| Formula | Symmetry | System | Functional | Remark | Result |
|---|---|---|---|---|---|
| Ni3S4 (trinickel tetrasulfide) | No. 227 | - | PBEsol | - | electronic DOS in a window of about ±0.4 eV centered on the Fermi energy 0.606 states/eV per atom |
| Cr1 Se8 Ta3 | - | As_Se center (site 3 of 4) in a sheet, 1 out of 24 | LDA | - | electronic DOS in a window of about ±0.4 eV centered on the Fermi energy 0.361 states/eV per atom; spin polarization near the Fermi level -11.65 %; largest single-site spin moment (m_max) 1.571 μB |
| Ge3 Ni1 Pt3 Si1 | No. 6 | - | PBE | - | electronic DOS in a window of about ±0.4 eV centered on the Fermi energy 0.320 states/eV per atom |
| LaAuIn | P-62m | Ag substituting for Au (next to 6 In and 3 La), 1 in 9 | PBEsol | - | electronic DOS in a window of about ±0.4 eV centered on the Fermi energy 0.560 states/eV per atom |
| Nb1 O8 Ti3 | No. 65 | substitutional vanadium impurity at the Ti site (site 1 of 2), 1 out of 6 | PBEsol | - | electronic DOS in a window of about ±0.4 eV centered on the Fermi energy 0.358 states/eV per atom; spin polarization near the Fermi level 45.51 %; total spin magnetic moment of the cell 2.677 μB |
| PtHgIn | P42/mmc | - | PBEsol | doubtful: the k-mesh, or the interpolation on it, may be too coarse | electronic DOS in a window of about ±0.4 eV centered on the Fermi energy 0.417 states/eV per atom |
| Ir2 Nb1 O8 V1 | No. 47 | Cl_O center (next to 1 Ir and 2 Nb), 1 out of 16 | r²SCAN | - | electronic DOS in a window of about ±0.4 eV centered on the Fermi energy 0.384 states/eV per atom; spin polarization near the Fermi level 28.51 %; total spin magnetic moment of the cell 0.960 μB; largest single-site spin moment (m_max) 0.882 μB |
| MoNbS2Se2 | P-6m2 | - | PBE+D3(BJ) | - | electronic DOS in a window of about ±0.4 eV centered on the Fermi energy 0.397 states/eV per atom |
| Ga2 N1 P1 | No. 156 | - | PBEsol | - | electronic DOS in a window of about ±0.4 eV centered on the Fermi energy 0.079 states/eV per atom |
| Ga3NPAs | Cm | S substituting for As, 16.7% S | TPSS | - | electronic DOS in a window of about ±0.4 eV centered on the Fermi energy 0.080 states/eV per atom |
| Nb1 Si6 Ta2 | No. 21 | - | PBE | - | electronic DOS in a window of about ±0.4 eV centered on the Fermi energy 0.315 states/eV per atom; mixing enthalpy with respect to P6222 TaSi2 and P6222 NbSi2 -1.272 meV/atom |
| Ba2 O6 Ru1 Ti1 | No. 123 | Nb_Ti center, 1 out of 4 | r²SCAN | - | electronic DOS in a window of about ±0.4 eV centered on the Fermi energy 0.163 states/eV per atom; spin polarization near the Fermi level -61.03 %; largest single-site spin moment (m_max) 1.030 μB |